compound  symmetry  method  isotropic shear modulus μ (Hill approximation) [GPa]  Hill-averaged Young's modulus [GPa]  total energy with respect to the diamond structure [meV/atom]  Hill-averaged Poisson ratio  longitudinal sound speed in the polycrystalline material [km s⁻¹]  polycrystalline shear wave velocity [km s⁻¹]  measured
β-tin elemental silicon  I41/amd, #141  PET-OMAD-S (machine-learned potential)  46.27  122.0  184.1  0.318  7.476  3.863  Si (Fd-3m): shear modulus 64 GPa (300 K), Poisson's ratio 0.27 (single crystal, in (100) plane), longitudinal speed of sound 8429 m/s, transverse speed of sound 5.84 km/s; Si (phase not stated): Young's modulus 165 GPa (melt-infiltrated phase in composite matrix, nanoindentation)